DFT results

monoclinic HfO2 (space group P21/c), N on O's site next to a vacancy of O, charge -1, on the O site with 4 Hf at 2.14 to 2.25 Å, atom: O with 3 Hf at 2.02 to 2.15 Å and 1 N at 2.56 Å, 2.6 Å from the defect | HSE06 ΔSCF on r2SCAN geometries (remark: such values missed their lab check) | O 1s core-level shift relative to the same site in the perfect crystal -0.47 eV | O 1s XPS chemical shift vs. the mean of all oxygen sites in the defect-free crystal -0.73 eV
gas-phase reaction La(vinyl)3 → LaH(vinyl)2 + C2H2 | transition-state theory on r2SCAN-D4//PBE0-D3(BJ) (remark: not checked against measurements; the saddle lies below the separated products) | log10 of the first-order rate coefficient at the high-pressure limit, in s⁻¹, at 200 °C -5.7 | log10 of the first-order rate coefficient at the high-pressure limit, in s⁻¹, at 300 °C -1.7 | log10 of the first-order rate coefficient at the high-pressure limit, in s⁻¹, at 400 °C 0.8
glassy As2Se3, reaction As-As + H2O → As-OH + H-As of one molecule with one As-As bond, at one 2.57 Å bond picked as typical, with the attacked As bonded to 2 Se and 1 As, and the leaving As to 2 Se and 1 As at angles of 96° and 97° to the bond | PBE0-D3(BJ) on r2SCAN+rVV10 geometries (remark: barely checked against measurements; a learned potential made the glass; probably about 0.2 eV too low, to judge by coupled cluster on molecules; the highest of 2 saddles; a higher saddle may lie on the way) | energy of the transition state with respect to the separated reactants (free molecule and glass) 2.12 eV | activation energy relative to the molecule's lowest-energy state next to the bond 2.38 eV
Si–N scission of a water-solvated silicon nitride cluster (Si(OH)3-NHSiH3) by H3PO4 in combination with the H3O⁺ cation, 3 additional explicit water molecules, 1 M preassociated etchant, associative pathway | LC-ωPBE-D3(BJ)/SMD//B3LYP-D4 (remark: this method missed its lab check; the change with temperature is unreliable; ωB97M-V's Si-N barriers are far below those from measured etch rates) | per-bond log10 TST rate (rate in s⁻¹) for 1 M preassociated etchant at T = 80 °C 6.6 | per-bond log10 TST rate (rate in s⁻¹) for 1 M preassociated etchant at T = 160 °C 5.8